- atomic H adsorbed on Pt(111): rev-vdW-DF2 shortest bond from adsorbate H to surface Pt 1.86 Å